DFT results

formula; symmetry; system; method; remark; result
monoclinic VPt4Pd2(110) surface; No. 12; 3.5 Å slab; rev-vdW-DF2; doubtful: it includes the strain energy of another functional's geometry; surface energy 2.2 J/m2
monoclinic Ge3AsP2; No. 12; isolated sheet, 2L; r2SCAN+D3(BJ); -; ionization potential 5.3 eV
tetragonal Mg6LaCu2; No. 123; neutral Mg antisite on the La site (MgLa), 72 atoms per supercell; SOGGA11; -; density of states within about 0.4 eV of the Fermi level 0.541 states/eV per atom
γ-TiAl; P4/mmm; Hf substituting for Ti, 1 in 16; HSE06 hybrid DFT; -; density of states within about 0.4 eV of the Fermi level 0.601 states/eV per atom
In5GaTeSe5; -; isolated sheet; HSE12; doubtful; electron affinity 3.9 eV
monoclinic Sn4PtS10; No. 12; isolated sheet, 2L; r2SCAN+D3(BJ); -; electron affinity 4.9 eV
monoclinic Ag2SnTe3; No. 9; As incorporated on the Te sublattice (AsTe) (site 3 of 3), 1/18 substitution; rev-vdW-DF2; doubtful: it includes the strain energy of another functional's geometry; substitution energy 0.8 eV
rhombohedral MgPd6Ga8(10-11) surface; No. 148; 11.8 Å slab; r2SCAN meta-GGA; -; surface energy 1.3 J/m2
monoclinic V9Mo2(110) surface; No. 12; 7.9 Å slab; GGA-PBEsol; -; surface energy 3.0 J/m2
monoclinic TlNi3O6(010) surface; No. 12; 12.7 Å slab; r2SCAN meta-GGA; -; magnetic moment 0.1 μB/atom
monoclinic Zr8C3N2(110) surface; No. 12; 16.7 Å slab; HISS; -; computed band gap 0.0 eV
trigonal TiCoGe; No. 157; Mo incorporated on the Ge sublattice (MoGe) (next to 3 Co and 6 Ti), 1/9 substitution; r2SCAN+rVV10; doubtful; substitution energy 3.6 eV
rhombohedral HgRhF6; No. 148; Sb incorporated on the Hg sublattice (SbHg), 1/4 substitution; r2SCAN+D3(BJ)-ATM; -; substitution energy -3.0 eV
Re3Fe3Ga2; Pmmm; -; PBEsol+DMFT; -; "largest lasting moment of a d shell in the paramagnet 2.221 μB; largest instantaneous moment of a d shell 2.552 μB"
tetragonal Mg3WRh4(100) surface; No. 139; 8.7 Å slab; r2SCAN meta-GGA; -; work function 4.4 eV
LaAt3; -; I incorporated on the At sublattice (IAt) (2-fold site) in a sheet, 1/24 substitution; r2SCAN meta-GGA; -; substitution energy -0.2 eV
orthorhombic ordered Ga0.4Al0.6P0.6Sb0.4(010) surface; No. 44; 10.1 Å slab; TASK; -; ionization potential 4.9 eV
In4AlAsSb4; Imm2; -; GGA-PBEsol; without LO-TO splitting; highest zone-center phonon 307 cm-1
tetragonal MgSc2ZrO; No. 123; neutral Zr vacancy defect (VZr), 40 atoms per supercell; r2SCAN+SOC; -; density of states within about 0.4 eV of the Fermi level 0.661 states/eV per atom
rhombohedral ordered W0.625Mo0.375; No. 155; neutral N interstitial (N_{i}), 32 atoms per supercell; r2SCAN meta-GGA; -; largest shift of a host atom 0.189 Å
trigonal Hf2TaSe4Te2; No. 156; neutral Ta vacancy defect (VTa), 36 atoms per supercell; HSE12s; -; density of states within about 0.4 eV of the Fermi level 0.207 states/eV per atom
Ta2NbMo3Co15Pt3; P1; -; PET-OMat-S (machine-learned potential); -; formation energy -0.2 eV/atom
orthorhombic Pd7CuP2; No. 69; Fe incorporated on the Pd sublattice (FePd) (12-fold site), 1/21 substitution; GGA-PBEsol; doubtful: it relaxed to a cell whose proportions differ from the given one's by over 8%; substitution energy 1.0 eV
tetragonal ordered Zr0.5Ti1.5Ge; No. 107; neutral Zr vacancy defect (VZr), 30 atoms per supercell; WC; -; density of states within about 0.4 eV of the Fermi level 1.062 states/eV per atom